{"formula": "O-deficient site (V_O) with added H close to the a-SiO2/a-InGaZnO4 interface", "case": "z = 2.2 Å into amorphous InGaZnO4, with z = 0 at interface 1", "xc": "r2SCAN", "remark": "one site in one model; one charge is only metastable; the glass itself may hold the carrier; the passivant doesn't stay bonded at the defect; includes a wider rearrangement of the stack; its depth differs with its charge; the same calculation in HSE06 missed its lab check", "defect level (+3/+1) above EV of a-InGaZnO4 [eV]": 1.70}
{"formula": "N_O defect near the interface between amorphous Al2O3 and the amorphous InGaZnO4 beneath it", "case": "z = 6.5 Å into amorphous InGaZnO4, with z = 0 at interface 1", "xc": "r2SCAN", "remark": "one site in one model; the glass itself may hold the carrier; includes a wider rearrangement of the stack; the same calculation in HSE06 missed its lab check", "defect level (+3/+2) above EV of a-InGaZnO4 [eV]": 1.23, "defect level (+2/-1) above EV of a-InGaZnO4 [eV]": 1.39}